Simulation summary

ZrMoN2 (P63/mmc), (10-11) facet; DFT (r2SCAN); surface energy 1.36 J/m2
Y3Si4 (Immm), (001) facet; DFT (r2SCAN); surface energy 1.14 J/m2
InAsSe (C2/m), (001) facet; r2SCAN+rVV10; surface energy 0.14 J/m2
HgInAsSe (R3m), (10-11) facet; DFT (r2SCAN); surface energy 0.47 J/m2